First-principles data

harmonic transition-state theory on optB88-vdW//rev-vdW-DF2 gives the surface reaction MoCl2(ads) + H(ads) → MoCl(ads) + HCl(ads) on Mo(110) (remark: the same calculation in rev-vdW-DF2 missed its lab check on barriers; probably too high; only an estimate, as no saddle converged) a log10 of the site-normalized forward rate constant in s⁻¹ at unit coverages, 200 °C of -17.0, a log10 of the site-normalized forward rate constant in s⁻¹ at unit coverages, 300 °C of -11.2, a log10 of the site-normalized forward rate constant in s⁻¹ at unit coverages, 400 °C of -7.1 and a log10 of the reverse rate constant in s⁻¹ at 300 °C, per site at unit coverages of 9.3.

harmonic transition-state theory on optB88-vdW//rev-vdW-DF2 predicts that the surface reaction CH3C(C)CH(ads) + O(ads) → CH2C(C)CH(ads) + OH(ads) on Ru(10-15) (remark: the same calculation in rev-vdW-DF2 missed its lab check on barriers) has a log10 of the site-normalized forward rate constant in s⁻¹ at unit coverages, 200 °C of -2.3, a log10 of the site-normalized forward rate constant in s⁻¹ at unit coverages, 300 °C of 0.3, a log10 of the site-normalized forward rate constant in s⁻¹ at unit coverages, 400 °C of 2.1 and a log10 of the reverse rate constant in s⁻¹ at 300 °C, per site at unit coverages of 6.4.